Calculated properties

* β-Ga2O3, rhenium substituting for gallium (Re(Ga)), Ga site in a shell of 4 O, mean radius 1.84 Å, charge states +4 and +3 with net moments of 0 μB and 1 μB respectively, the +3 state being metastable: DD-r2SCAN (+4/+3) defect level above the top of the valence band 1.47 eV, (+4/+3) defect level below the bottom of the conduction band 4.07 eV
* monoclinic ZrO2 (P21/c, no. 14), complex formed by niobium substituting for zirconium and gallium substituting for zirconium (Nb(Zr)–Ga(Zr)), charge +1, spin 1/2, about C1 symmetry, nucleus: Zr with 7 O at 2.04 to 2.31 Å, 2.31 Å from the atom with the most spin: PBEsol on HSE06 geometries (remark: a lower, rearranged state exists; the isotropic part lacks core polarization) b(⁹¹Zr) (axial hf coupling, A∥ = a + 2b) 0.38 MHz
* amorphous oxide of Ga and Zn in the atomic ratio 1:1, O atom (bonded to 2 Ga and 1 Zn; 3.62 Å from the defect) at an O vacancy (charge +2; the missing O was bonded to 2 Ga and 2 Zn; nearest metals Ga at 1.8 Å, Ga at 2.0 Å, Zn at 2.1 Å, Zn at 2.6 Å and Zn at 3.4 Å): LAK on r2SCAN geometries (remark: such values missed their lab check; a learned potential made the glass) ¹⁷O C_Q 5.16 MHz
* InGaZnO4 in the amorphous phase, O atom (bonded to 1 In, 1 Ga and 2 Zn; 3.64 Å from the defect) at an O vacancy with one H 2.3 Å away (charge +1; as H on metal; the missing O was bonded to 1 In, 1 Ga and 2 Zn; the metals nearest to the vacant site are Ga at 2.0 Å, Zn at 2.2 Å, Zn at 2.4 Å, In at 3.0 Å and Ga at 3.1 Å): HSE06 on r2SCAN geometries (remark: such values missed their lab check; a learned potential made the glass) ¹⁷O C_Q 3.19 MHz
* Si-I, complex formed by a substitutional antimony atom and a substitutional sulfur atom (Sb(Si)–S(Si)), global-minimum configuration found for each charge state: r2SCAN relaxation volume in charge state +1 with the Fermi level at the valence band maximum 11.0 Å³, relaxation volume of the defect with charge +1, electron chemical potential at the CBM 8.2 Å³, slope of defect formation energy vs. (001) biaxial tensile strain, charge state +1, Fermi level at VBM -84 meV/%, strain sensitivity of the defect formation energy under [110] uniaxial tensile stress, signed minimum over orientations (q = +1, Fermi level at VBM) -87 meV/%, maximum strain derivative of the defect formation energy over orientations, uniaxial tension along [110], charge state +1, Fermi level at the VBM 8 meV/%
* R3m InGaZnO4 with 11.1% of the In atoms replaced by Mn (1.4×10²¹ cm⁻³), crystalline, separate Ga and Zn layers, periodic dopants (q = 0), undoped r2SCAN cell, w/o SOC: TASK on r2SCAN geometries (remark: not checked against measurements) spin magnetic moment per dopant atom 4 Bohr magnetons, local spin moment m_Mn 3.96 Bohr magnetons, magnetization on the sites adjacent to Mn -0.16 Bohr magnetons
* solid Os(C10H22N2)O2 (C10H22N2 has SMILES CC(C)(C)[N-]CC[N-]C(C)(C)C), molecular crystal, space group Pbcn, 4 formula units per primitive cell: r2SCAN-D4//rev-vdW-DF2 (remark: the same calculation in rev-vdW-DF2 missed its lab check on differences between like compounds; melting and decomposition are ignored; this method overstates metal-organics' vapor pressures, on average over tenfold) common logarithm of the equilibrium vapor pressure in Pa at 25 °C -2.1, common logarithm of the equilibrium vapor pressure in Pa at 100 °C 1.6, common logarithm of the equilibrium vapor pressure in Pa at 150 °C 3.3, common logarithm of the equilibrium vapor pressure in Pa at 200 °C 4.6, temperature at which the vapour pressure of the solid reaches 1 Torr 388 K
* H2O adsorbed on Ru(0001) precovered with 2.9 PF3 per nm², 1.02 nm² cell: rev-vdW-DF2 (remark: this method missed its lab check on clean surfaces) adsorption energy (negative values indicate binding) -0.74 eV, adsorption energy difference from the bare surface (positive if weaker) -0.13 eV
* HfZrO4 (Pc, no. 7), complex formed by strontium substituting for hafnium and strontium substituting for hafnium (Sr(Hf)–Sr(Hf)), polar orthorhombic phase, Hf and Zr in alternate (001) planes, charge -1, spin 1/2, about C1 symmetry, nucleus: Zr with 7 O at 2.03 to 2.38 Å, 2.11 Å from the atom with the most spin: HSE06 (remark: this charge is never the stable one; the isotropic part lacks core polarization) b(⁹¹Zr) (axial hf coupling, A∥ = a + 2b) 0.83 MHz
* layered hexagonal GaN co-doped with 8.33 cat% Zn and 8.33 cat% Sn, held flat, σ = 0, single SQS configuration, Ga40Zn4Sn4N48: HSE06 on r2SCAN+rVV10 geometries (remark: this method missed its lab check) computed energy band gap (counting any defect levels) 2.14 eV
* the reaction CH3NH* → CH3* + NH* on Al-terminated D023-ZrAl3(110): harmonic transition-state theory on r2SCAN+rVV10//rev-vdW-DF2 (remark: the same calculation in rev-vdW-DF2 missed its lab check on barriers) log10 of the forward rate constant in s⁻¹ at 200 °C -9.2, log10 of the forward rate constant in s⁻¹ at 300 °C -5.1, log10 of the forward rate constant in s⁻¹ at 400 °C -2.3, log10 of the reverse reaction rate per site in s⁻¹ at unit coverages and 300 °C -8.6
* TiN (Fm-3m), A step (close-packed, with a square microfacet) on the Ti-ended (111) surface, unreconstructed, one layer high, from the vicinal (112) surface with terraces 6.9 Å wide, second lowest-energy edge termination in PBEsol at midway chemical potentials, whose least coordinated atom is Ti with 3 neighbours, with 0.33 more N atoms per period than the crystal and its terraces would have: RPBE on rescaled PBEsol geometries (remark: the same calculation in r2SCAN+rVV10 missed its lab check; the unreconstructed terrace may be unstable against steps) step-edge formation energy per repeat (Δμ at the centre of the window between the elemental limits) -446 meV, step formation energy β per unit length (chemical potentials halfway between the elemental limits) -147.5 meV/Å, formation energy per step period at the chemical potential of elemental titanium 65 meV, formation energy per step period at the chemical potential of elemental nitrogen -958 meV
* the reaction ZrBr4* + H* → ZrBr3* + HBr* on Si-terminated ZrSi2(021) (axes c < a < b): rev-vdW-DF2 (remark: this method missed its lab check; the path's real top is probably higher; only an estimate, as no saddle converged) barrier height from the separately adsorbed reactants 2.12 eV
* inward diffusion of H at the Sc-terminated ScSi(010) surface, axes c < a < b, the most weakly bound atom of an adsorbed layer of 10.3 H atoms/nm² (6 per cell), with the others left on the surface, from its most stable site up to 2.15 Å deep to that 2.15 to 4.3 Å deep: BEEF-vdW on rescaled rev-vdW-DF2 geometries (remark: not checked against measurements; not the effective barrier, as the route passes a lower minimum that would trap the atom) E_TS − E_IS without zero-point energy 0.16 eV
* clean (0001) face of Al2O3 in the alpha phase, C atom (in C6H16NSi; bonded to H, N and 2 C; one of 2 alike) of the adsorbed product of the step SiH3* → SiH2* + H* (earlier: SiH3(NiPr2) dissociates at its bond to NiPr2), coverage = 0.73/nm2: r2SCAN ΔSCF on r2SCAN+rVV10 geometries (remark: not checked against measurements; the product may have lower forms) core-level C 1s binding-energy shift (relative to C bonded to H, N and 2 C in gaseous SiH3(NiPr2)) -1.14 eV, initial-state part of the C 1s shift (relative to C bonded to H, N and 2 C in gaseous SiH3(NiPr2)) -0.26 eV, final-state (screening) part of the C 1s shift (relative to C bonded to H, N and 2 C in gaseous SiH3(NiPr2)) -0.88 eV
* CH3 adsorbed on Mo(110) precovered with 1.7 C6H6 per nm², 1.75 nm² cell: optB88-vdW//rev-vdW-DF2 (remark: the same calculation in rev-vdW-DF2 missed its lab check on clean surfaces) adsorption energy (negative values indicate binding) -2.50 eV